When Ti2CrRu in P4/mmm is calculated with DFT (r2SCAN), the number of 3d electrons per titanium atom in filled states is 2.8, the mean energy of the filled titanium 3d states measured from the Fermi level is -2.03 eV, the number of 3d electrons per chromium atom in filled states is 5.1, the mean energy of the filled chromium 3d states measured from the Fermi level is -1.89 eV, the number of 4d electrons per ruthenium atom in filled states is 7.4 and the mean energy of the filled ruthenium 4d states measured from the Fermi level is -2.78 eV.

We ran DFT (r2SCAN) on Co3Sc4 in R-3m, no. 166 and found that its number of 3d electrons per scandium atom in filled states is 2.0, its mean energy of the filled scandium 3d states measured from the Fermi level is -1.46 eV, its number of 3d electrons per cobalt atom in filled states is 8.0 and its mean energy of the filled cobalt 3d states measured from the Fermi level is -1.54 eV.